{"compound": "wurtzite ZnO", "space_group": "P63mc", "system": "vacancy of Zn next to interstitial H, charge 0, spin 1/2, about C1 symmetry, nucleus: Zn with 4 O at 1.94 to 2.00 Å, 2.0 Å from the atom with the most spin, the lower in isotropic coupling's size of 2 such", "method": "HSE06", "remark": "the isotropic part lacks core polarization", "principal ⁶⁷Zn hyperfine value (smallest in size) [MHz]": -15.5, "principal ⁶⁷Zn hyperfine value (middle in size) [MHz]": -17.1, "principal ⁶⁷Zn hyperfine value (largest in size) [MHz]": -21.3}